| Compound | Space group | Case | Functional | Remark | Pair binding energy (positive when binding is favorable) [eV] |
|---|---|---|---|---|---|
| Cu | Fm-3m | Ru-P pair (Ru on Cu's site and P on Cu's site), 108-site supercell, 3.63 Å apart, on lattice sites 3.57 Å apart, sharing 4 host neighbours | PBEsol on rescaled r²SCAN geometries | the same calculation in r2SCAN missed its lab check on indium's pairs in Cu and Ag | -0.081 |